Computed values

ordered Mg₀.₂Cd₀.₈Te in No. 160 by r2SCAN+rVV10 -> calculated electronic band gap 1.40 eV
In₃Sc₆PN₂ in No. 12 by GGA-PBEsol -> longitudinal acoustic velocity (polycrystalline average) 5.725 km/s, S-wave velocity of the polycrystalline material 3.314 km/s, Debye characteristic temperature from elastic data 416.7 K
Al₄ZnSi in No. 141 by LAK (remark: doubtful: it includes the strain energy of another functional's geometry) -> formation energy from the elements 0.20 eV/atom
CoZrMg in No. 63, under 6 GPa by GGA-PBEsol -> near-Fermi-level density of states (DOS, window half-width ≈ 0.2 eV) 0.689 states/eV per atom